Computed values

B2 Ni1 Y1 [Amm2], pressure: 2 GPa
functional: r2SCAN meta-GGA
remark: without LO-TO splitting
maximum zone-center phonon frequency (no LO-TO splitting): 1033 cm-1

Ag1 Cu4 Li5 [Cmmm], uniaxial strain ε = -1.5% along [100]
functional: DFT (PBEsol)
remark: without LO-TO splitting
maximum zone-center phonon frequency (no LO-TO splitting): 454 cm-1